Computed values

orthorhombic Y2AgSe (space group Cmcm), (0 0 1) face, 8.3 Å thin film
functional: r2SCAN
WF: 3.23 eV

monoclinic Pd2AsTe (space group P21/c)
functional: r2SCAN
lattice parameter a: 8.227 Å
unit cell dimension b: 6.565 Å
lattice parameter c: 5.886 Å

SrRh2Zn, (11-20) thin film, ≈11-Å-thick layer with the outermost Rh substituted by Ir, indices in the ordered crystal's lattice basis
functional: PBEsol
calculated energy gap: 0.00 eV

monoclinic MgCd3SSe3 (space group Cm), (0 1 0) face, 10.6 Å thin film
functional: HSE06
IP: 6.48 eV

In5AsSb4 (space group C2/m), neutral Sb vacancy (site 1 of 2), 30-atom cell
functional: PBEsol
average displacement of first-nearest-neighbor atoms away from the defect site: 0.136 Å
max. displacement of host atoms: 0.149 Å

SrAu4ZnIn, (100) thin film, thickness of about 7 Å, with substitution of the outermost Au by Cu
functional: HSE06
calculated energy gap: 0.00 eV

Sr2PdZn (space group R3m)
functional: HSE06
calculated energy gap: 0.00 eV

monoclinic MgY3Cu8 (space group Cm), neutral copper vacancy (VCu) (site 1 of 4), simulation box of 36 atoms
functional: r2SCAN
average displacement of first-nearest-neighbor atoms away from the defect site: 0.065 Å
max. displacement of host atoms: 0.270 Å

Cd3Zn2Se2Te3 (space group Imm2), (100) surface, 6.5 Å film
functional: r2SCAN
electron affinity (EA): 3.76 eV

rhombohedral ZnMn3O7 (space group R-3), neutral manganese-on-zinc antisite (MnZn), simulation box of 44 atoms
functional: HSE06
remark: not the ground state
calculated maximum bandgap in the neighbourhood of the Fermi energy: 2.560 eV
calculated highest occupied to lowest unoccupied eigenvalue gap: 2.560 eV
net spin magnetization integrated over the cell: 41 Bohr magnetons
maximum spin magnetic moment on a single atom: 4.145 Bohr magnetons

trigonal Ca2Pd9Sb4 (space group P-3m1)
functional: HSE06
density of electronic states g(E) within roughly 0.4 eV on either side of the Fermi level: 0.371 states/eV per atom

hexagonal WPt3 (space group P63/mmc), tantalum substitutional on tungsten (TaW), on 1 of 6 sublattice sites
functional: HSE06
density of electronic states g(E) within roughly 0.4 eV on either side of the Fermi level: 0.381 states/eV per atom